According to scalar-relativistic r2SCAN, an isolated pair of neutral S and I atoms (lowest electronic state found, spin-unrestricted) has a twice the total spin projection (2S_z) at 0.25 Å of 1, a twice the total spin projection (2S_z) at 0.3 Å of 3, a twice the total spin projection (2S_z) at 0.35 Å of 1, a twice the total spin projection (2S_z) at 0.4 Å of 1, a twice the total spin projection (2S_z) at 0.45 Å of 1 and a twice the total spin projection (2S_z) at 0.5 Å of 3.
At the scalar-relativistic Hartree-Fock level, a single gas-phase pair of neutral Au and Tl atoms (lowest electronic state found, spin-unrestricted) (remark: unlike r2SCAN's) shows a twice the total spin projection (2S_z) at 0.5 Å of 2 and a twice the total spin projection (2S_z) at 1.6 Å of 2.
According to scalar-relativistic LDA, an isolated pair of neutral B and Bi atoms (lowest electronic state found, spin-unrestricted) (remark: unlike r2SCAN's) has a twice the total spin projection (2S_z) at 1.8 Å of 0.00.
At the scalar-relativistic r2SCAN level, an isolated pair of neutral Ti and I atoms (lowest electronic state found, spin-unrestricted) shows a twice the total spin projection (2S_z) at 1.5 Å of 3, a twice the total spin projection (2S_z) at 1.6 Å of 1, a twice the total spin projection (2S_z) at 1.8 Å of 1, a twice the total spin projection (2S_z) at 2 Å of 3, a twice the total spin projection (2S_z) at 2.2 Å of 3 and a twice the total spin projection (2S_z) at 2.4 Å of 3.
At the scalar-relativistic r2SCAN level, a single gas-phase pair of neutral C and W atoms (lowest electronic state found, spin-unrestricted) (remark: spin-contaminated, so the true ground state's may differ) shows a twice the total spin projection (2S_z) at 1 Å of 2 and a twice the total spin projection (2S_z) at 1.1 Å of 2.
At the scalar-relativistic r2SCAN level, a single gas-phase pair of neutral F and Na atoms (lowest electronic state found, spin-unrestricted) shows a twice the total spin projection (2S_z) at 0.1 Å of 2, a twice the total spin projection (2S_z) at 0.15 Å of 0.00, a twice the total spin projection (2S_z) at 0.2 Å of 0.00, a twice the total spin projection (2S_z) at 0.3 Å of 4, a twice the total spin projection (2S_z) at 0.4 Å of 0.00 and a twice the total spin projection (2S_z) at 0.45 Å of 0.00.
According to scalar-relativistic r2SCAN, a single gas-phase pair of neutral Mo and Hg atoms (lowest electronic state found, spin-unrestricted) has a twice the total spin projection (2S_z) at 2.8 Å of 6.
At the scalar-relativistic Hartree-Fock level, an isolated pair of neutral Pd and Os atoms (lowest electronic state found, spin-unrestricted) (remark: unlike r2SCAN's) shows a twice the total spin projection (2S_z) at 0.7 Å of 4, a twice the total spin projection (2S_z) at 0.8 Å of 4, a twice the total spin projection (2S_z) at 0.9 Å of 4, a twice the total spin projection (2S_z) at 1 Å of 4 and a twice the total spin projection (2S_z) at 1.3 Å of 2.
According to scalar-relativistic r2SCAN, a single gas-phase pair of neutral N and Ge atoms (lowest electronic state found, spin-unrestricted) has a twice the total spin projection (2S_z) at 0.125 Å of 1, a twice the total spin projection (2S_z) at 0.15 Å of 1, a twice the total spin projection (2S_z) at 0.2 Å of 1, a twice the total spin projection (2S_z) at 0.25 Å of 1, a twice the total spin projection (2S_z) at 0.3 Å of 1 and a twice the total spin projection (2S_z) at 0.35 Å of 1.
According to scalar-relativistic PBE0, a single gas-phase pair of neutral Fe and Re atoms (lowest electronic state found, spin-unrestricted) (remark: unlike r2SCAN's) has a twice the total spin projection (2S_z) at 1.8 Å of 5.
According to scalar-relativistic r2SCAN, a single gas-phase pair of neutral Ga and Ag atoms (lowest electronic state found, spin-unrestricted) has a twice the total spin projection (2S_z) at 0.7 Å of 2, a twice the total spin projection (2S_z) at 0.8 Å of 2, a twice the total spin projection (2S_z) at 0.9 Å of 2, a twice the total spin projection (2S_z) at 1 Å of 2, a twice the total spin projection (2S_z) at 1.1 Å of 2 and a twice the total spin projection (2S_z) at 1.2 Å of 2.
At the scalar-relativistic Hartree-Fock level, a single gas-phase pair of neutral B and Kr atoms (lowest electronic state found, spin-unrestricted) (remark: unlike r2SCAN's) shows a twice the total spin projection (2S_z) at 0.8 Å of 3, a twice the total spin projection (2S_z) at 1.3 Å of 3, a twice the total spin projection (2S_z) at 1.4 Å of 3, a twice the total spin projection (2S_z) at 1.5 Å of 3 and a twice the total spin projection (2S_z) at 1.6 Å of 3.
At the scalar-relativistic r2SCAN level, a single gas-phase pair of neutral Be and Ar atoms (lowest electronic state found, spin-unrestricted) shows a twice the total spin projection (2S_z) at 0.3 Å of 2, a twice the total spin projection (2S_z) at 0.35 Å of 2, a twice the total spin projection (2S_z) at 0.4 Å of 2, a twice the total spin projection (2S_z) at 0.45 Å of 2, a twice the total spin projection (2S_z) at 0.5 Å of 2 and a twice the total spin projection (2S_z) at 0.6 Å of 2.
According to scalar-relativistic LDA, a single gas-phase pair of neutral Be and Ni atoms (lowest electronic state found, spin-unrestricted) (remark: unlike r2SCAN's) has a twice the total spin projection (2S_z) at 0.5 Å of 0.00 and a twice the total spin projection (2S_z) at 0.6 Å of 0.00.
According to scalar-relativistic MP2, a single gas-phase pair of neutral Cu and Y atoms (lowest electronic state found, spin-unrestricted) (remark: unlike r2SCAN's) has a twice the total spin projection (2S_z) at 1.8 Å of 0.00 and a twice the total spin projection (2S_z) at 2 Å of 0.00.
At the scalar-relativistic Hartree-Fock level, an isolated pair of neutral C and Fe atoms (lowest electronic state found, spin-unrestricted) (remark: unlike r2SCAN's) shows a twice the total spin projection (2S_z) at 0.25 Å of 2, a twice the total spin projection (2S_z) at 0.3 Å of 2, a twice the total spin projection (2S_z) at 0.35 Å of 2, a twice the total spin projection (2S_z) at 0.4 Å of 2, a twice the total spin projection (2S_z) at 0.6 Å of 2 and a twice the total spin projection (2S_z) at 0.7 Å of 2.